Computed values

tantalum oxide Ta2O5 (I4/mmm, No. 139) by DFT (PBEsol) → lattice constant a 5.251 Å, lattice constant c 9.587 Å, density 5.551 g/cm³, mean distance to the nearest neighbour 1.909 Å, shortest distance from O to its first shell of neighbours 1.887 Å, longest distance from O to its first shell of neighbours 1.925 Å; vs experimental value: Ta2O5 (rhombic): density 8.2 g/cm³
titanium niobium chromium nitride Ti3Nb2Cr3N8 (Pm, No. 6) by DFT (PBEsol) → magnetic moment 0.38 μB per atom
CrI3, sheet by HSEsol → ionization energy 6.36 eV
lithium magnesium iodide Li6MgI8 (Fm-3m, No. 225) by PET-MAD-S 1.6 (machine-learned potential) → shear modulus (Hill average) 12.39 GPa, Young's modulus (Hill average) 30.56 GPa, elastic constant C11 33.52 GPa, elastic constant C12 11.90 GPa, elastic constant C44 13.57 GPa
nickel cobalt silicide NiCo3Si8 (Cmmm, No. 65) by DFT (PBE) → density of states within about 0.4 eV of the Fermi level 0.262 states/eV per atom
WMoTe4 (P-6m2), +1.5% biaxial strain in the (0001) plane by hybrid DFT (HSE06) → theoretical smallest direct gap 1.260 eV
intermetallic MnFePt3Ni3 (P4mm, No. 99) by SevenNet-l3i5 (machine-learned potential) → bulk modulus 268 GPa
gallium vanadium arsenide Ga3V3As8 (P-6, No. 174) by SevenNet-0 (machine-learned potential) → shear modulus (Hill average) 9.65 GPa, Young's modulus (Hill average) 24.78 GPa, elastic constant C11 35.20 GPa, elastic constant C12 17.53 GPa, elastic constant C13 11.57 GPa, elastic constant C33 25.12 GPa
CdSn2GeO4 (Cm, No. 8), at 3 GPa by DFT-LDA → theoretical smallest direct gap 0.834 eV
rutile TiO2 (P42/mnm, No. 136), +3.6% biaxial strain in the (001) plane by Buckingham (force field) → energy relative to the unstrained cell 34.20 meV/atom, mean in-plane stress, positive in tension 14.19 GPa
YSiGeNbO8 (I-4m2, No. 119) by DFT (r2SCAN) → volume 11.5 Å³ per atom
scandium niobium selenide ScNbSe4 (P-6m2, No. 187) by DFT-LDA (remark: doubtful: it includes the strain energy of another functional's geometry) → formation energy -0.99 eV per atom